compound & method & remark & per-path rate constant for interlayer hopping down the step at 25 °C [s⁻¹] & per-path rate constant for interlayer hopping down the step at 100 °C [s⁻¹] & per-path rate constant for interlayer hopping down the step at 250 °C [s⁻¹] & per-path rate constant for interlayer hopping down the step at 400 °C [s⁻¹] \\
\hline
single Fe atom adsorbed at an A-type, square-microfaceted step of Pd(111) & transition-state theory on RPBE with PBEsol's prefactor & the same calculation in r2SCAN+rVV10 missed its lab check on barriers; the adatom is metastable, as it's lower once it enters or rearranges the surface; the slab's magnetism may be an artefact & 51 & 7400 & 2.2e+06 & 5e+07 \\